Calculated properties

| compound | space group | functional | remark | formation enthalpy [eV atom⁻¹] |
|---|---|---|---|---|
| O₆PbSnTi₂ | P4/mmm | DFT (LDA) | doubtful: it includes the strain energy of another functional's geometry | -2.5 |